First-principles data

Cu3 Ni5 (No. 166) by r²SCAN → bulk modulus K 200 GPa
Bi4 Rb1 Se7 (No. 12) by r2SCAN+rVV10 → bulk modulus K 23 GPa
Ba11In6O3 (I4/mcm) by r2SCAN+rVV10 → bulk modulus K 35 GPa
S1 Si1 Y2 (No. 63) by r²SCAN → bulk modulus K 93 GPa
CaAl2O4 (Pna21) by r²SCAN → bulk modulus K 99 GPa
Dy3 Ga1 O6 (No. 36) by r2SCAN+rVV10 → bulk modulus K 162 GPa
Ni1 Pd4 (No. 139) by r²SCAN → bulk modulus K 187 GPa
Sr5Ta4O15 (P-3m1) by r²SCAN → bulk modulus K 137 GPa